DFT results

Sc7Ti2TaN10 in C2/m by DFT (r2SCAN) → magnetic moment 0.0 μ_B/atom
W2SiS6 in P-3m1, no. 164, temperature: 300 by r²SCAN+rVV10 → largest principal value of the r2SCAN BTE lattice thermal conductivity tensor at 300 K 124.33 W m-1 K-1, average lattice thermal conductivity κ_L at 300 K without isotope scattering (Boltzmann transport equation, r2SCAN) 104.29 W m-1 K-1, Γ_4ph/Γ_total of heat-carrying phonons at 300 K (r2SCAN, BTE) 5.0 %, Λ_50 at 300 K (phonon BTE, r2SCAN) 269.8 nm, κ_lat along the a axis at 300 K from the phonon Boltzmann equation in r2SCAN 124.33 W m-1 K-1, κ_L along b at 300 K (r2SCAN, phonon BTE) 124.33 W m-1 K-1